First-principles data

HSE06 on r2SCAN+rVV10 geometries predicts that wurtzite AlN doped with 16.7% Lu on the cation sites ((0001) film, -2% biaxial strain, one Al$_{40}$Lu$_{8}$N$_{48}$ SQS) (remark: this method missed its lab check) has a calculated energy gap (counting any defect levels) of 5.04 eV. HSE06 on r2SCAN+rVV10 geometries predicts that vacancy-compensated Cd-doped Pca2₁ HfO$_{2}$, Cd on 3.12% of cation sites and vacancies on 1.56% of O sites (zero stress, one Hf$_{31}$CdO$_{63}$ special quasirandom structure (SQS)) (remark: not checked against measurements) has a calculated energy gap (counting any defect levels) of 4.70 eV. HSE06 on r2SCAN+rVV10 geometries predicts that polar orthorhombic (Pca21) ZrO$_{2}$ with Y on 6.25% of the cation sites and F on 3.12% of the anion sites (unstressed, one Zr$_{30}$Y$_{2}$O$_{62}$F$_{2}$ SQS, uniform polarization inversion, SA-type oxygen displacement across the cation planes, Pbcm structure on the path) has a calculated energy gap (at the transition state) of 5.57 eV. HSE06 on r2SCAN+rVV10 geometries predicts that the Ruddlesden-Popper form of Sr$_{4}$Ti$_{3}$O$_{10}$ ((001) film at -2% biaxial strain, space group Cmce) (remark: not checked against measurements) has a calculated energy gap of 3.60 eV. HSE06 on r2SCAN+rVV10 geometries gives monoclinic P21/c Hf$_{0.5}$Zr$_{0.5}$O$_{2}$ with 9.38% cation-site Zn doping and 4.69% of O sites vacant for charge compensation (zero stress, one Zr$_{15}$Hf$_{14}$Zn$_{3}$O$_{61}$ special quasirandom structure (SQS)) (remark: not checked against measurements) a calculated energy gap (counting any defect levels) of 5.20 eV. HSE06 on r2SCAN+rVV10 geometries gives vacancy-compensated Pb-doped Pca2₁ HfO$_{2}$, Pb on 6.25% of cation sites and vacancies on 3.12% of O sites (stress-free, single Hf$_{30}$Pb$_{2}$O$_{62}$ special quasirandom structure, lowest-barrier path found without constraints for polarization reversal in 32 formula units) a calculated energy gap (at the transition state) of 4.16 eV. hybrid DFT (HSE06) gives P42/nmc Hf$_{0.5}$Zr$_{0.5}$O$_{2}$ containing 6.25 cation% La, 3.12 cation% Ce and compensating vacancies on 1.56% of O sites (zero stress, one Zr$_{15}$Hf$_{14}$La$_{2}$CeO$_{63}$ special quasirandom structure (SQS)) (remark: not checked against measurements) a calculated energy gap (counting any defect levels) of 3.96 eV. TASK on r2SCAN+rVV10 geometries predicts that bulk FE-Hf$_{0.5}$Zr$_{0.5}$O$_{2}$ (Pca21) (ordered alloy, at -2% biaxial strain in its (111) plane) (remark: not checked against measurements) has a calculated energy gap of 5.37 eV.